Task: estimate the one-shot HSE06 on r2SCAN+rVV10 orbitals and geometries result for a free-standing brookite TiO2 nanosheet with (100) faces and 6 cation layers (Miller indices referred to a 9.2 × 5.4 × 5.1 Å cell, 3 H2O adsorbed per 28 Å² surface cell on each side) (remark: not checked against measurements; some molecules are loosely bound and turn easily; sensitive to the arrangement of H; one-shot gaps come out too wide in this compound; the k-mesh can miss a band edge).
Answer: electron affinity (EA) based on the bulk conduction band edge, averaged over the top and bottom surfaces 3.30 eV

Task: estimate the r2SCAN+rVV10 result for a Pca2_1 HfO2 (110) slab in vacuum (8 cation layers) (polar axis [001], HCl-covered surfaces (3 HCl/36 Å² each)) (remark: not checked against measurements; some molecules are loosely bound and turn easily; sensitive to the arrangement of H; the k-mesh can miss a band edge).
Answer: bulk-based electron affinity of the surface with the higher vacuum level 3.69 eV and electron affinity measured from the bulk EC to the lower of the two surface vacuum levels 3.52 eV

Q: What does one-shot HSE06 on r2SCAN+rVV10 orbitals and geometries give for a free-standing (110) film of 14 cation layers cut from zinc blende (F-43m) ZnO (Miller indices referred to a 4.5 × 4.5 × 4.5 Å cell, clean surface) (remark: not checked against measurements; the k-mesh can miss a band edge)?
A: The electron affinity (EA) based on the bulk conduction band edge, averaged over the top and bottom surfaces is 4.78 eV.

Task: estimate the r2SCAN+rVV10 result for an unsupported (100) nanosheet of 6 cation layers taken from the θ polymorph of Al2O3 (C2/m) (indexed using lattice parameters 11.8, 2.9 and 5.6 Å, 2×1 simulation cell, 3 H2O per 33 Å² added to each of the two surfaces) (remark: not checked against measurements; some molecules are loosely bound and turn easily; sensitive to the arrangement of H; the k-mesh can miss a band edge).
Answer: electron affinity (EA) based on the bulk conduction band edge, averaged over the top and bottom surfaces -0.08 eV

Q: What does HSE06 on r2SCAN+rVV10 geometries give for a free-standing (100) film of 6 cation layers cut from monoclinic (P21/c) ZrO2 (with 2 HF taken up on each face per 28 Å² cell) (remark: not checked against measurements; sensitive to the arrangement of H; the k-mesh can miss a band edge)?
A: The electron affinity (EA) based on the bulk conduction band edge, averaged over the top and bottom surfaces is 3.53 eV.

Q: What does one-shot HSE06 on r2SCAN+rVV10 orbitals and geometries give for an unsupported (-101) nanosheet comprising 8 cationic layers of m-Hf0.5Zr0.5O2 (P21/c) (Hf/Zr/Hf/Zr plane sequence, 3 O replaced per side per 35 Å² cell, with 2 F for every O removed) (remark: not checked against measurements; the k-mesh can miss a band edge)?
A: The electron affinity (EA) based on the bulk conduction band edge, averaged over the top and bottom surfaces is 3.71 eV.

Q: What does one-shot HSE06 on r2SCAN+rVV10 orbitals and geometries give for a free-standing (100) film of 8 cation layers cut from cubic (fluorite, Fm-3m) CeO2 (bare) (remark: not checked against measurements; one-shot gaps come out too wide in this compound; the k-mesh can miss a band edge)?
A: The electron affinity (EA) based on the bulk conduction band edge, averaged over the top and bottom surfaces is 3.67 eV.

Q: What does one-shot HSE06 on r2SCAN+rVV10 orbitals and geometries give for a substrate-free (001) film of beta-Ga2O3 (C2/m) made up of 6 cationic layers (indexed using lattice parameters 12.2, 3.0 and 5.8 Å, 2×1 simulation cell, 1 H2O per 37 Å² added to each of the two surfaces) (remark: not checked against measurements; sensitive to the arrangement of H; the k-mesh can miss a band edge)?
A: The electron affinity (EA) based on the bulk conduction band edge, averaged over the top and bottom surfaces is 3.85 eV.

Q: What does r2SCAN+rVV10 give for a (110) slab in vacuum with 10 cation layers cleaved from bulk rock-salt MgO (space group Fm-3m) (2×2 lateral supercell (A = 50 Å²), top and bottom surfaces each carrying 5 H2O) (remark: not checked against measurements; some molecules are loosely bound and turn easily; sensitive to the arrangement of H; the k-mesh can miss a band edge)?
A: The electron affinity (EA) based on the bulk conduction band edge, averaged over the top and bottom surfaces is 0.96 eV.

Task: estimate the HSE06 on r2SCAN+rVV10 geometries result for a (0001) slab in vacuum with 3 cation layers cleaved from bulk wurtzite AlN (space group P6_3mc) (2×2 in-plane cell, positive termination decorated with F⁻ and negative termination with H⁺, 3 of each per 33 Å²) (remark: not checked against measurements; sensitive to the arrangement of H; the k-mesh can miss a band edge).
Answer: bulk-referenced electron affinity (positive polarization face) 4.23 eV and electron affinity from the bulk CBM at the negative polar surface -0.59 eV

Task: estimate the one-shot HSE06 on r2SCAN+rVV10 orbitals and geometries result for a free-standing (0001) film of 6 cation layers cut from layered hexagonal (P63/mmc) GaN (Miller indices referred to a 3.3 × 3.3 × 4.7 Å cell, clean surface) (remark: not checked against measurements; the k-mesh can miss a band edge).
Answer: electron affinity (EA) based on the bulk conduction band edge, averaged over the top and bottom surfaces 2.84 eV